When a Zn atom (neighbours O at 1.93, 2.00 and 2.11 Å; H at 1.59 Å; nearest metal Zn at 2.68 Å; 1.59 Å from the defect) at interstitial H (charge -1; as H on metal; nearest metals Zn at 1.6 Å, Zn at 1.9 Å, In at 2.2 Å, Zn at 3.0 Å and In at 3.4 Å) in In-Zn-O in the amorphous phase (In:Zn at. ratio 1:2) is calculated with HSE06 on r2SCAN geometries (remark: such values missed their lab check; a learned potential made the glass; usually not the lowest form at this charge; the sign means little, as η is near 1), the ⁶⁷Zn C_Q is 25.5 MHz and the electric field gradient asymmetry parameter is 0.98.
When a Zn atom (bonded to 4 O; 2.63 Å from the defect) at interstitial H (charge -1; as a hydroxyl; nearest metals Ga at 2.2 Å, Ga at 2.5 Å, Zn at 2.6 Å, Zn at 2.6 Å and Zn at 2.9 Å) in Ga-Zn-O in the amorphous phase (Ga:Zn at. ratio 1:5) is calculated with LAK on r2SCAN geometries (remark: such values missed their lab check; a learned potential made the glass; it may ionize in a larger cell; metals trap two of the electrons, and in HSE06 such forms are almost never as stable as charge +1), the ⁶⁷Zn C_Q is 7.4 MHz.
When a Zn atom (bonded to 4 O at 1.93 to 2.28 Å) in In-Zn-O in the amorphous phase (In:Zn at. ratio 1:5) (defect-free, quenched sample 4) is calculated with LAK on r2SCAN geometries (remark: such values missed their lab check; a learned potential made the glass), the ⁶⁷Zn C_Q is 25.6 MHz.
We ran LAK on r2SCAN geometries on a Zn atom (neighbours O at 1.93, 1.96 and 2.11 Å; H at 1.70 Å; nearest metal Zn at 2.62 Å; 1.7 Å from the defect) at interstitial H (charge -1; as H on metal; nearest metals Zn at 1.7 Å, Zn at 1.7 Å, Zn at 2.1 Å, In at 3.4 Å and Zn at 3.5 Å) in amorphous In-Zn oxide (In:Zn = 1:1) (remark: such values missed their lab check; a learned potential made the glass; usually not the lowest form at this charge; includes a lasting rearrangement of the glass; the sign means little, as η is near 1) and found that its ⁶⁷Zn C_Q is 14.2 MHz and its electric field gradient asymmetry parameter is 0.94.
We ran r²SCAN on a Zn atom (bonded to 4 O; 3.30 Å from the defect) at interstitial H (charge -1; as a hydroxyl; nearest metals Ga at 2.4 Å, Ga at 2.5 Å, Zn at 2.8 Å, Ga at 2.8 Å and Zn at 3.3 Å) in Ga-Zn-O in the amorphous phase (Ga:Zn at. ratio 1:2) (remark: such values missed their lab check; a learned potential made the glass; it may ionize in a larger cell; metals trap two of the electrons, and in HSE06 such forms are almost never as stable as charge +1; includes a lasting rearrangement of the glass) and found that its ⁶⁷Zn C_Q is 23.2 MHz and its electric field gradient asymmetry parameter is 0.07.
When a Zn atom (bonded to 4 O; 3.16 Å from the defect) at an O vacancy (charge +2; the missing O was bonded to 2 In and 1 Zn; nearest metals Zn at 2.4 Å, Zn at 2.6 Å, In at 2.7 Å, In at 3.0 Å and In at 3.1 Å) in amorphous In-Ga-Zn oxide (In:Ga:Zn = 2:1:3) is calculated with r²SCAN (remark: such values missed their lab check; a learned potential made the glass), the ⁶⁷Zn C_Q is 19.5 MHz and the electric field gradient asymmetry parameter is 0.22.